DFT-r2SCAN predicts that Zr2GeO6 (P2/c) has a bulk elastic modulus of 192 GPa.
DFT-r2SCAN predicts that AuPt7Cu6Ca2O24 (P-1) has a bulk elastic modulus of 211 GPa.
DFT-r2SCAN predicts that Al4Zn4Mg3Cu5LiSe16 (P1) has a bulk elastic modulus of 61 GPa.
DFT-r2SCAN predicts that the sodium magnesium aluminum hydride NaMgAlH6 (P-31c) has a bulk elastic modulus of 33 GPa.
DFT-r2SCAN predicts that Sc2GeTe (R-3m) has a bulk elastic modulus of 72 GPa.
DFT-r2SCAN predicts that CuBeGePN4 (I-4) has a bulk elastic modulus of 217 GPa.
r2SCAN+rVV10 gives W3SeS5 (Cc) a bulk elastic modulus of 58 GPa.
DFT-r2SCAN gives the tantalum oxide Ta2O5 (I41/amd) a bulk elastic modulus of 235 GPa.
r2SCAN+U+rVV10 predicts that the magnesium nickel oxide MgNiO3 (P-31c) has a bulk elastic modulus of 188 GPa.
DFT-r2SCAN gives Mg2Lu Laves phase a bulk elastic modulus of 48 GPa.
In experiments on PbO2 (III), the bulk modulus is 223 GPa. DFT-r2SCAN predicts that the lead oxide PbO2 (P2/m) has a bulk elastic modulus of 56 GPa.
DFT-r2SCAN predicts that the potassium nickel phosphide K2NiP2 (Cmcm) has a bulk elastic modulus of 27 GPa.
In experiments on WSe2 (P63/mmc), the bulk modulus is 72 GPa. r2SCAN+rVV10 gives 2H-WSe2 (P63/mmc) a bulk elastic modulus of 52 GPa.
DFT-r2SCAN gives MoB6O12 (R-3) a bulk elastic modulus of 47 GPa.
DFT-r2SCAN predicts that the platinum boride Pt2B (P-3m1) has a bulk elastic modulus of 226 GPa.
DFT-r2SCAN gives Pd10Ni8Ti4ScLu (P4mm) a bulk elastic modulus of 185 GPa.
r2SCAN+rVV10 predicts that the cadmium cobalt sulfide CdCoS2 (I-42d) has a bulk elastic modulus of 69 GPa.
r2SCAN+rVV10 gives scheelite-type ReNaO4 a bulk elastic modulus of 38 GPa.
DFT-r2SCAN predicts that TaW4 (I4/mmm) has a bulk elastic modulus of 295 GPa.
DFT-r2SCAN gives the barium aluminum oxide BaAl2O4 (P-31m) a bulk elastic modulus of 97 GPa.
DFT-r2SCAN predicts that the zinc beryllium selenide Zn2BeSe3 (Cc) has a bulk elastic modulus of 69 GPa.
r2SCAN+rVV10 gives Cu5Sn4Bi2 intermetallic (P-3m1) a bulk elastic modulus of 73 GPa.
r2SCAN+U gives Cs3Mo2O8 (C2/m) a bulk elastic modulus of 21 GPa.
DFT-r2SCAN predicts that LiMgPdSn-type AlCoFeTi has a bulk elastic modulus of 207 GPa.